Computed values

[B3LYP] ScInO3 (space group P63/mmc): calculated band gap Eg = 3.72 eV